Computed values

the gas-phase reaction FeCpEt(CO)2 → FeEt(CO)2 + Cp by CCSD(T)//PBE0-D3(BJ) (remark: not checked against measurements; a large T1 diagnostic) -> bond dissociation enthalpy at 298 K 370.5 kJ/mol
gas-phase reaction RuF4 → RuF3 + F by CCSD(T)//PBE0-D3(BJ) (remark: not checked against measurements) -> bond dissociation enthalpy at 298 K 338.4 kJ/mol
gas-phase reaction ZnMeEt → ZnEt + Me by r2SCAN-D4//PBE0-D3(BJ) (remark: the same calculation in ωB97M-V missed its lab check) -> bond dissociation enthalpy at 298 K 280.9 kJ/mol
the gas-phase reaction Ag(hfac)(CO) → Ag(hfac) + CO, hfac: hexafluoroacetylacetonato by r2SCAN-D4//PBE0-D3(BJ) (remark: not checked against measurements) -> bond dissociation enthalpy at 298 K 130.2 kJ/mol
the gas-phase reaction BMe2(OMe) → BMe2 + OMe by r2SCAN-D4//PBE0-D3(BJ) (remark: not checked against measurements) -> bond dissociation enthalpy at 298 K 532.3 kJ/mol
gas-phase reaction WI5 → WI4 + I by CCSD(T)//PBE0-D3(BJ) -> bond dissociation enthalpy at 298 K 118.7 kJ/mol
gas-phase reaction InH → In + H by ωB97M-V//PBE0-D3(BJ) (remark: not checked against measurements; spin-orbit coupling is treated only roughly) -> bond dissociation enthalpy at 298 K 242.5 kJ/mol, Gibbs energy change on reaction at 298 K and 1 bar 218 kJ/mol, Gibbs energy change on reaction at 500 K and 1 bar 201 kJ/mol, Gibbs energy change on reaction at 700 K and 1 bar 184 kJ/mol
gas-phase reaction SnCl2(PMe3) → SnCl2 + PMe3 by CCSD(T)//PBE0-D3(BJ) (remark: not checked against measurements) -> bond dissociation enthalpy at 298 K 101.0 kJ/mol